Computed values

DFT (PBEsol) predicts that PtCoCu<sub>6</sub> (P4/mmm) (biaxially strained by +2.4% in the (001) plane) has a magnetic moment of 0.2 μB per atom.
DFT (LDA) gives Co<sub>3</sub>Al<sub>2</sub> (P4/mmm) (biaxially strained by +1.5% in the (001) plane, cell otherwise fixed) a magnetic moment of 0.4 μB per atom.
DFT (PBEsol) predicts that PbMoF<sub>6</sub> (P312) (uniaxial [0001] strain of -1.5%) has a magnetic moment of 0.2 μB per atom.
PBEsol+SOC predicts that MnFeGe (P6<sub>3</sub>/mmc) (pressurized to 6 GPa) has a magnetic moment of 0.9 μB per atom.
WC gives Sc2FeCo3 (R-3m) a magnetic moment of 0.7 μB per atom.
DFT (PBEsol) gives Mn<sub>2</sub>Fe<sub>4</sub>CoNi<sub>5</sub> (Pmm2) (uniaxial [010] strain of +1%) a magnetic moment of 1.2 μB per atom.
DFT (r2SCAN) gives CoFeBi<sub>2</sub>O<sub>8</sub> (Cmmm) (biaxially strained by +0.75% in the (100) plane) a magnetic moment of 0.4 μB per atom.
hybrid DFT (HSE06) gives RhCo<sub>7</sub> (P-6m2) (biaxially strained by +2.4% in the (11-20) plane, cell otherwise fixed) a magnetic moment of 1.8 μB per atom.
DFT (r2SCAN) gives MgScTi<sub>4</sub>Co<sub>6</sub> (I4/mmm) (pressurized to 5 GPa) a magnetic moment of 0.3 μB per atom.
DFT (r2SCAN) gives Cu<sub>2</sub>As<sub>2</sub>O<sub>7</sub> (C2/m) (uniaxial [001] strain of +0.8%) a magnetic moment of 0.2 μB per atom.
Experimentally, VAu4 (phase not stated) has a saturation moment per atom of 0.166 μB (4.2 K, at 44 kOe, ordered by annealing under compression). v2-sregTM predicts that VAu<sub>4</sub> (C2/m) has a magnetic moment of 0.0 μB per atom.
DFT (PBEsol) gives FeNi<sub>8</sub>Ag<sub>2</sub> (C2/m) a magnetic moment of 0.6 μB per atom.
WC gives PtCuF<sub>4</sub> (Immm) (remark: doubtful: the smearing may have much effect on the result) a magnetic moment of 0.0 μB per atom.
DFT (PBEsol) gives PdFe<sub>8</sub>Pt<sub>3</sub> (P2/m) a magnetic moment of 1.9 μB per atom.
DFT (PBEsol) predicts that CoPt<sub>2</sub> (I4/mmm) (biaxially strained by +1% in the (001) plane) has a magnetic moment of 0.9 μB per atom.
BEEF-vdW gives KMnBiCl<sub>6</sub> (P312) (AFM, alternating (0001) planes) a magnetic moment of 0.0 μB per atom.
DFT (r2SCAN) gives Co<sub>2</sub>CuIn<sub>2</sub> (I4/mmm) (uniaxial [100] strain of +2.4%, laterally clamped) a magnetic moment of 0.7 μB per atom.
HISS gives Ti<sub>3</sub>Si (Fm-3m) a magnetic moment of 0.5 μB per atom.
v2-sregTM predicts that FeCoPd<sub>2</sub> (P3m1) has a magnetic moment of 1.3 μB per atom.
DFT (LDA) gives MoMnGaC (P-3m1) a magnetic moment of 0.5 μB per atom.
DFT (PBEsol) predicts that pyrochlore Gd<sub>2</sub>Sn<sub>2</sub>O<sub>7</sub> (+1.8% [110]/[001] shear strain) has a magnetic moment of 1.3 μB per atom.
DFT (PBEsol) gives TiWMoCo (Imm2) (uniaxial [010] strain of +1%, laterally clamped) a magnetic moment of 0.3 μB per atom.
DFT (PBEsol) gives MnCo<sub>4</sub>In<sub>3</sub> (R-3m) (biaxially strained by +0.5% in the (0001) plane) a magnetic moment of 0.7 μB per atom.
hybrid DFT (HSE06) gives LaNi7O12 (Im-3) (at 9 GPa) a magnetic moment of 0.3 μB per atom.
PBE+U predicts that Eu<sub>3</sub>Pt<sub>2</sub>Al<sub>7</sub> (R-3m) has a magnetic moment of 1.8 μB per atom.
DFT (PBEsol) gives MnNi2Li (Fm-3m) a magnetic moment of 1.0 μB per atom.
OFR2 gives Ti3IrCo2 (P-3m1) a magnetic moment of 0.4 μB per atom.
hybrid DFT (HSE06) gives Cs<sub>2</sub>CrBr<sub>6</sub> (Fm-3m) (uniaxial [110] strain of +3%, laterally clamped) a magnetic moment of 0.2 μB per atom.
r2SCAN-L gives Fe<sub>4</sub>Co<sub>6</sub>Pd<sub>5</sub>Pt (P-1) a magnetic moment of 1.5 μB per atom.
TPSS predicts that MgMnCu<sub>2</sub>N (P4/mmm) has a magnetic moment of 0.0 μB per atom.
DFT (PBEsol) predicts that MnCoPd<sub>2</sub>Pt<sub>8</sub> (I4mm) has a magnetic moment of 0.5 μB per atom.
SOGGA gives InCrFBrCl (Pmm2) (spins ferromagnetic) a magnetic moment of 0.8 μB per atom.